First-principles data

BaAl(BO3)F2 (P-62c) / r²SCAN / epitaxial strain on Si(001) (best simple match) 13.8 %